DFT results

Q: What does DFT (r2SCAN) give for Ag3Pd3InSb in Imm2 (remark: doubtful: the cell and its end members may not have kept one structure)?
A: The excess enthalpy over a mechanical mixture of I4/mmm Ag<sub>6</sub>InSb and I4/mmm Pd<sub>6</sub>InSb is -66.12 meV per atom.

Task: estimate the r²SCAN+SOC result for InPd<sub>2</sub>Ag<sub>4</sub>Sb in Immm, No. 71 (remark: doubtful: it includes the strain energy of another functional's geometry).
Answer: excess enthalpy over a mechanical mixture of I4/mmm Ag<sub>6</sub>InSb and I4/mmm Pd<sub>6</sub>InSb -31.77 meV per atom